* WSTe in R3m, no. 160, atomically thin sheet, 2 layers: r²SCAN (remark: doubtful) E$_{vac}$ − E$_{VBM}$ 5.90 eV
* (110)-oriented Pb$_{4}$CdTe$_{5}$ surface in I4/m, no. 87, 21.2 Å film: GGA-PBEsol E$_{vac}$ − E$_{VBM}$ 4.50 eV
* (101)-oriented t-ZrO$_{2}$ surface, 5.9 Å film: DFT-LDA E$_{vac}$ − E$_{VBM}$ 6.75 eV
* ScSb$_{3}$Se$_{2}$Te$_{4}$, atomically thin sheet: DFT-LDA (remark: doubtful) E$_{vac}$ − E$_{VBM}$ 4.90 eV